Simulation summary

TiSi$_2$ [Fddd, orthorhombic], unsupported (010) film with a thickness of 1.24 nm, made, at 300 K with current in the [100] direction, ordered fluorine adatoms on the upper surface at 4.9 per nm², 18 atomic planes, both surfaces ending in silicon and cut 0.72 Å above the nearest underlying titanium plane, axes a, b, c in order of increasing length by r²SCAN (remark: not checked against measurements) => width-normalized ballistic conductance 6.91 G₀/nm, ballistic conductance normalised to cross-sectional area 0.433 ×10¹⁵ S/m², ballistic conductance per area normalized to the bulk value 0.648, σ/σ$_{bulk}$ in the constant relaxation time approximation with τ = τ$_{bulk}$ 0.432, G$_{bal}$/G$_{bal}$,clean along the same crystal direction 0.749
HfN [Fm$\bar{3}$m, cubic], unsupported (111) film with a thickness of 1.69 nm, made, 13 atomic layers, Hf-terminated on both sides, T = 300 K, transport along [1$\bar{2}$1] by PBEsol on rescaled r2SCAN geometries (remark: not checked against measurements; functionals differ widely on its moments) => width-normalized ballistic conductance 18.3 G₀/nm, ballistic conductance normalised to cross-sectional area 0.841 ×10¹⁵ S/m², ballistic conductance per area normalized to the bulk value 0.716, σ/σ$_{bulk}$ in the constant relaxation time approximation with τ = τ$_{bulk}$ 0.330
W$_2$N [I4$_1$/amd, tetragonal], unsupported (100) film with a thickness of 0.43 nm, made, 2-monolayer film, J ∥ [010], 300 K by PBEsol on rescaled r2SCAN geometries (remark: not checked against measurements) => Sharvin conductance per width G$_{Sh}$/W at a Fermi-level offset of -0.2 eV 6.53 G₀/nm, Sharvin conductance per width G$_{Sh}$/W at a Fermi-level offset of -0.1 eV 6.26 G₀/nm, Sharvin conductance per width G$_{Sh}$/W at a Fermi-level offset of +0.1 eV 5.43 G₀/nm, Sharvin conductance per width G$_{Sh}$/W at a Fermi-level offset of +0.2 eV 4.50 G₀/nm
TaP [I41md], free-standing 1.83 nm thick (100) film, 11 atomic layers, 300 K, current along [001] by PBEsol + non-self-consistent spin-orbit coupling on rescaled r2SCAN geometries (remark: not checked against measurements; functionals differ widely on its moments) => Sharvin conductance per width G$_{Sh}$/W at a Fermi-level offset of -0.2 eV 1.92 G₀/nm, Sharvin conductance per width G$_{Sh}$/W at a Fermi-level offset of -0.1 eV 1.66 G₀/nm, Sharvin conductance per width G$_{Sh}$/W at a Fermi-level offset of +0.1 eV 2.02 G₀/nm, Sharvin conductance per width G$_{Sh}$/W at a Fermi-level offset of +0.2 eV 3.08 G₀/nm